Calculated properties

According to PBEsol on HSE06 geometries, the point defect Pt_Ga in alpha-gallium nitride (charge 0, spin 3/2, about C3v symmetry, nucleus: Ga with 4 N at 1.94 to 1.95 Å, 3.22 Å from the atom with the most spin, mean of 3 alike) has a nuclear quadrupole coupling constant (NQCC) of gallium-69 of 4.71 MHz and a net unpaired spin inside the atomic Voronoi polyhedron of 0.010 electrons. According to PBEsol ΔSCF on r²SCAN+rVV10 geometries, an N atom (bonded to 2 C and Ta, and to Si of the surface; N-C 1.48 Å, N-Ta 2.47 Å, N-surface Si 1.89 Å) of intact adsorbed Ta(NMe2)5 on bare Si(100) in the p(2×2) buckled-dimer reconstruction (coverage 0.85 per nm²) (remark: not checked against measurements; partly dissociated, with a bond stretched by over 18%; at best metastable, as a reacted form is lower) has a core-level N 1s binding-energy shift (relative to N bonded to 2 C and Ta in gaseous Ta(NMe2)5, 1.44, 1.45 and 2.03 Å from its heavy neighbours) of 1.77 eV. At the HSE06 on r²SCAN+rVV10 geometries level, an isolated slab with 4 metal-atom layers built from bulk antipolar Pbca HfO2 in the (010) orientation (indexed on a 10.0 × 5.2 × 5.0 Å cell, bare) (remark: not checked against measurements; it may have no barrier to the lower form; only metastable; the k-mesh can miss a band edge) shows an ionisation potential averaged over the two faces of 9.09 eV, an electron affinity χ (two-surface average) of 3.90 eV and a calculated band gap (counting any surface states) of 5.19 eV. At the transition-state theory on RPBE//r²SCAN+rVV10 level, the etch step (*N)2(*NH)Si(SH) + H2O(g) → (*N)2(*NH)Si(OH) + H2S(g) (H2O replacing SH) on β-Si3N4(0001) with 6.0 NH2 and 6.0 NH per nm² (1.50 nm² cell) (remark: r2SCAN+rVV10 missed its lab check on barriers; a higher saddle may lie on the way) shows a decadic logarithm of the barrier-crossing frequency per vacant site in s⁻¹ from the gas at 1 Torr and 25 °C of -31.6, a decadic logarithm of the barrier-crossing frequency per vacant site in s⁻¹ from the gas at 1 Torr and 250 °C of -17.3 and a decadic logarithm of the barrier-crossing frequency per vacant site in s⁻¹ from the gas at 1 Torr and 600 °C of -9.6. At the HSE06 (relaxed in HSE06) level, an O vacancy in amorphous In-Ga-Zn oxide (In:Ga:Zn = 3:1:1) (168-atom sample no. 4) (remark: a learned potential made the glass; not checked against measurements) shows a long-range Em from the lowest-energy site in the +2 charge state of 1.18 eV. According to HSE06-D3(BJ)//r²SCAN+rVV10, the reaction [C4H9S]* + Ru(EtCp)2 → EtCp* + [C4H9S]Ru(EtCp) (Ru(EtCp)2 = bis(ethylcyclopentadienyl)ruthenium) at a full inhibitor layer of butanethiol (bound by BuSH + OH* → C4H9S* + H2O; 2.7 per nm²), less one molecule per cell, on amorphous TiO2 with 4.1 OH per 100 Å² of surface (1.46 nm² cell) (remark: not checked against measurements; one patch of a glass that a learned potential made) has a reaction energy from the separated reactants to the separated products of 1.69 eV. At the RPBE on rescaled rev-vdW-DF2 geometries level, substitutional Cu at a lattice site 4.0 Å below the stepped Mo(321) surface (remark: the same calculation in rev-vdW-DF2 missed its lab check on pure metals) shows a substitution energy of Cu for Mo relative to bulk Cu and bulk Mo of 1.07 eV. According to TASK, L12 VRh3 (remark: not checked against measurements) has a resistivity–mean free path product, constant-λ approximation of 8.84 ×10⁻¹⁶ Ω m². At the transition-state theory on r²SCAN+rVV10 level, the reaction C2H3O2* → C2H3O* + O* at a full inhibitor layer of acetic acid (bound by AcOH → C2H3O2* + ½ H2; 7.4 per nm²) on clean (110) facet of W (1.48 nm² cell) (remark: this method missed its lab check on layers' densities and losses; the products may lie far above their lowest places) shows a log10(k_rev/s⁻¹) at 250 °C of 11.8. At the harmonic transition-state theory on rev-vdW-DF2 level, the reaction NHN* → N2* + H* on Ni(111) (remark: this method missed its lab check on barriers) shows a lg(k_fwd/s⁻¹) at 200 °C of 7.2, a lg(k_fwd/s⁻¹) at 300 °C of 8.3, a lg(k_fwd/s⁻¹) at 400 °C of 9.0 and a log10 of the reverse rate constant in s⁻¹ at 300 °C, per site at unit coverages of -2.4. According to RPBE ΔSCF on r²SCAN+rVV10 geometries, a C atom (in C2H6N; bonded to 3 H and N; one of 2 alike) of the adsorbed product of the step SiMe3(NMe2) → SiMe3* + NMe2* on clean TiN(100) surface (coverage 0.86 per nm²) (remark: its lab check passed, but had no case like this; the product may have lower forms; the hole is probably overscreened in this small cell) has a C 1s core-level binding energy relative to EF (calibrated against one experimental peak) of 286.16 eV. According to ωB97X-D3(BJ), gaseous CH3⁺ (singlet, cation of: methyl radical) has a C–H interatomic distance (central atom to ligand) of 1.093 Å and a H–C–H valence angle of 120 degrees.